Computed values

Q: What does r²SCAN+rVV10 give for Ta2W2O11 [R-3m, rhombohedral]?
A: The B/G is 2.25, the compressional wave velocity is 3.80 km/s, the sound velocity v_T (shear mode) is 2.01 km/s, the average elastic wave velocity v_m is 2.24 km/s, the Θ_D is 269 K and the minimum phonon thermal conductivity is 0.71 W/(m K).

Q: What does r²SCAN+rVV10 give for La4SnTeSe2 [Imma, orthorhombic] (remark: metallic, and in good metals electrons carry most of the heat)?
A: The B/G is 1.84, the compressional wave velocity is 4.14 km/s, the sound velocity v_T (shear mode) is 2.33 km/s, the average elastic wave velocity v_m is 2.59 km/s, the Θ_D is 244 K and the minimum phonon thermal conductivity is 0.49 W/(m K).

Q: What does r²SCAN+rVV10 give for Ca2LaZn2Si2 [R-3m, rhombohedral] (remark: metallic, and in good metals electrons carry most of the heat)?
A: The B/G is 1.57, the compressional wave velocity is 4.81 km/s, the sound velocity v_T (shear mode) is 2.82 km/s, the average elastic wave velocity v_m is 3.13 km/s, the Θ_D is 316 K and the minimum phonon thermal conductivity is 0.67 W/(m K).

Task: estimate the r²SCAN+U result for Ta3W(PO4)6 [R3].
Answer: B/G 1.55, compressional wave velocity 5.18 km/s, sound velocity v_T (shear mode) 3.05 km/s, average elastic wave velocity v_m 3.38 km/s, Θ_D 415 K and minimum phonon thermal conductivity 1.1 W/(m K)